First-principles data

| formula | space group | case | functional | remark | result |
|---|---|---|---|---|---|
| CaScHf₂N₄ | Imma, no. 74 | - | PET-MAD-S 1.6 (machine-learned potential) | - | bulk modulus B 200 GPa |
| Bi2S2Te | R-3m | sheet, 3 layers | r2SCAN+D3(BJ) | - | ionisation energy 6.35 eV |
| YbCu₄Al₈ | Immm, no. 71 | Cu_Al[0] (14-fold site), 26 atoms/cell | HSE06 | - | near-Fermi-level density of states (DOS, window half-width ≈ 0.4 eV) 0.196 states/eV per atom |
| Pb₂CdO₂I₂ | C2/m, no. 12 | 2D sheet, layer number N = 1 | HISS | doubtful | hole eff. mass (directional harmonic avg.) 0.690 mₑ |
| YSc₄AlN₆ | Pmmm, no. 47 | Pb_Sc (site 1 of 2), sublattice concentration 1/8 | r2SCAN | - | substitution energy E_sub 6.91 eV |
| La₆Co₆Ni₆As₁₁P | C222, no. 21 | - | r2SCAN | - | near-Fermi-level density of states (DOS, window half-width ≈ 0.4 eV) 0.564 states/eV per atom |
| Hf₂PtSe₄TeS | Cm, no. 8 | - | rev-vdW-DF2 | doubtful: the gap is so narrow that the bands may be inverted | electron effective mass m* 0.42 mₑ |
| 4H-NbSe2 | P-6m2 | Sn substituting for Nb (site 1 of 3), 1 in 16 | HSE06+D3(BJ) | doubtful: the cells may differ in a second way, such as a distortion that only some of them made, so their differences needn't come from the stated change | near-Fermi-level density of states (DOS, window half-width ≈ 0.4 eV) 0.448 states/eV per atom |
| HgB₂SnO₆ | R-3, no. 148 | - | SevenNet-l3i5 (machine-learned potential) | - | cell volume per atom 11.6 A^3/atom |
| ordered Ge₀.₄Si₀.₆ | Imma, no. 74 | - | r2SCAN+rVV10 | - | calculated largest gap near E_F 0.544 eV; calculated electronic gap between occupied and empty levels 0.544 eV |
| Sn₄S₅SeTe₂ | Pm, no. 6 | O_S (site 3 of 5), sublattice concentration 1/10 | HISS | - | near-Fermi-level density of states (DOS, window half-width ≈ 0.4 eV) 0.128 states/eV per atom |
| Sc₆InS₄ | P2₁/m, no. 11 | v_Sc[0] (3-fold site), 44-atom cell, μ_i = μ_i(pure element) | LDA | doubtful: it includes the strain energy of another functional's geometry | E_form 2.32 eV |